monolayer MoTe2 on ZrN(100) by r2SCAN+rVV10 with HSE06 band edges (remark: this method failed a lab check: a barrier's change between two contacts, against spectra) -> Schottky barrier Φ_n 0.467 eV, Schottky barrier Φ_p 0.909 eV
PdS(001) [P4₂/m] on a Cu₂CdGeTe₄(001) [I4̄2m] substrate by r2SCAN+rVV10 -> interface separation energy 1.07 J/m2, d_min (film–substrate) 2.19 angstrom, potential step due to the interface dipole 0.117 eV